Simulation summary

Within DFT-r2SCAN, the La-Au-In compound La3Au2In in P4/mmm (remark: metallic, and in good metals electrons carry most of the heat) is found to have a B/G ratio of 3.20, a longitudinal speed of sound of 3.15 km s⁻¹, a transverse speed of sound of 1.48 km s⁻¹, a mean acoustic wave velocity of 1.66 km s⁻¹, a θD of 163 K and a theoretical minimum κL of 0.37 W/(m K).

Hf2ON2 in P1 was studied in DFT-r2SCAN, where its atomisation energy per atom including spin-orbit effects equals 7.29 eV/atom.